Computed values

compound & system & functional & remark & specific resistance added to the clean boundary's [fΩ m²] & specific resistance [fΩ m²] & mean electron reflection probability [%] & Landauer conductance per area [×10¹⁵ S/m²] \\
\hline
O at the Σ13 (431)[-111] symmetric tilt grain boundary in fcc Cu & substituting for Cu, 3.07 solute atoms per nm² & r2SCAN + Landauer transport & this method missed its lab check on pure metals' clean boundaries; may not be converged & 0.477 & 0.618 & 41.7 & 0.6740 \\
B at the Σ5 (001) twist grain boundary in fcc Rh & interstitial, 2.77 solute atoms per nm² & LAK + Landauer transport & the same calculation in r2SCAN missed its lab check on pure metals' clean boundaries; the solute changed the boundary's structure; the functionals differ widely on the added resistance; may not be converged & 0.038 & 0.413 & 49.7 & 1.205 \\
Zn at the (10-11)[1-210] symmetric tilt grain boundary in hcp Ru & substituting for Ru, 7.6 solute atoms per nm² & LAK + Landauer transport & the same calculation in r2SCAN missed its lab check on pure metals' clean boundaries; may not be converged & 0.197 & 0.485 & 44.1 & 0.9092 \\
B occupying an interstitial site at the CsCl-type RuAl Σ5 (210)/[001] symmetric tilt grain boundary & solute concentration per unit boundary area: 0.84 nm⁻² & r2SCAN + Landauer transport & this method missed its lab check on pure metals' clean boundaries; may not be converged & 0.11 & 1.92 & 72.0 & 0.3747 \\
Cu at the Σ = 9 (114)[1-10] symmetric tilt grain boundary in bcc Mo & on Mo sites, solute coverage 4.75 atoms/nm² & LAK + Landauer transport & the same calculation in r2SCAN missed its lab check on pure metals' clean boundaries; may not be converged & 0.139 & 1.10 & 56.5 & 0.5150 \\
silicon incorporated on the nickel sublattice at the Σ5 (210) symmetric tilt grain boundary about [001] in CsCl-type NiAl & solute concentration per unit boundary area: 1.36 nm⁻² & r2SCAN + Landauer transport & this method missed its lab check on pure metals' clean boundaries; may not be converged & 0.075 & 0.892 & 47.6 & 0.5332 \\